Calculated properties

[EAM (force field)] Cu3Ag4Co in #156: bulk modulus B_0 = 119 GPa
[r2SCAN+D3(BJ)] V2WNbS8 in #44, P on the S site (site 2 of 4), 1 out of 16: lattice constant a = 3.251 angstrom, unit-cell parameter b = 23.94 angstrom, unit-cell edge length c = 5.638 angstrom, ⟨d⟩ from the doped site to its 3 NNs = 2.282 angstrom, per-atom volume change ΔV/V_0 = 1.183 %
[GGA-PBEsol] RhCo3Sb8 in #1: mean atomic volume = 20 Å³/atom
[HSE] MgCd4S2Se3 in Cm, In substituting for Cd (site 2 of 4), 1 in 12 (remark: doubtful: it includes the strain energy of another functional's geometry): energy of substitution = 1.2 eV
[GGA-PBEsol] Li2O in P42/mnm, (001) surface, 13.8 Å film: E_surf = 1.2 J m⁻²
[HSE] YMnGe, (001) film, about 14 Å thick (on the ordered crystal's own axes), with Mg for the outermost Y: calculated band gap E_g = 0.0 eV
[r²SCAN] Bi2Sb4Se4Te5 in #8, freestanding sheet, 2 layers thick (remark: doubtful): electron affinity χ = 4.5 eV
[r²SCAN] CoV2S4 in C2/m: Θ_D (elastic) = 565.5 K
[vdW-DF] Cd6SeTe5 in #1, Br on the Se site, 1 out of 4 (remark: doubtful: the result may owe much to the strain of another method's geometry): calculated widest band gap in the vicinity of the Fermi level = 0.636 eV, calculated energy gap between occupied and unoccupied states = 0.000 eV
[AK13] In3AlP3As in Pmm2, neutral Al vacancy, 32-atom cell (remark: doubtful: the moment doesn't fit the electron count, so bands are partly filled on this k-mesh): cell spin magnetic moment = 2.134 Bohr magnetons, maximum atom-resolved spin moment = 0.368 Bohr magnetons
[HSE] ordered CdS0.4Se0.6(1 0 0) surface in #44, 6.3 Å slab: average nearest-neighbor distance = 2.540 angstrom, vertical distance between the film's topmost and bottommost nuclei = 4.696 angstrom, separation of the closest pair of atoms = 2.471 angstrom
[SOGGA] SnSc5Te5(1 0 0) surface in #12, 12.2 Å slab: mean density of states in a window of roughly ±0.2 eV centred on E_F = 0.397 states/eV per atom
[optB88-vdW] Rh2Ir(0 0 1) surface in #141, 5.7 Å slab: calculated band gap E_g = 0.0 eV
[r2SCAN+D3(BJ)] Cu2Ca2Si in #15: mean atomic volume = 19 Å³/atom
[r2SCAN+D3(BJ)-ATM+SOC] KH4F5 in I41/a, Na substituting for K, 1 in 4: calculated widest band gap in the vicinity of the Fermi level = 8.482 eV, calculated energy gap between occupied and unoccupied states = 8.482 eV
[GGA-PBEsol] Cu3NiCo(1 1 0) surface in #107, 5.3 Å slab: mean density of states in a window of roughly ±0.2 eV centred on E_F = 0.905 states/eV per atom, spin polarisation in the vicinity of the Fermi level = -61.69 %, maximum atom-resolved spin moment = 1.879 Bohr magnetons